r²SCAN+D3(BJ) predicts that Ta2W4PS9Se2 (space group #1) (mid pair) has a lattice constant a of 9.125 Å, a lattice constant b of 9.107 Å, a lattice constant c of 10.19 Å and a shortest distance between the two P atoms of 4.578 Å.
HSE gives In substituting for Ga (site 1 of 2) in Ga2AlAs3 (space group C2221) (1 in 8) (remark: doubtful: it includes the strain energy of another functional's geometry) a substitution energy of 0.35 eV.
r²SCAN predicts that Hf5Ti2C7 (space group #12) has a lattice constant a of 5.592 Å, a lattice constant b of 3.229 Å and a lattice constant c of 18.46 Å.
r²SCAN gives Rh3Pt5 (space group I4/mmm) a lattice constant a of 5.503 Å and a lattice constant c of 7.766 Å.